r2SCAN meta-GGA predicts that sigma-5 (310)[001] symmetric tilt grain boundary in fcc Cu with H impurity (solute swapped for a Cu atom 1.0 Å from the plane of the boundary, one per 0.81 nm² of boundary area) (remark: this method missed its lab check; the solute relaxes over 1 Å off that site) has a segregation energy from an interstitial site in bulk Cu (negative if bound) of 0.32 eV.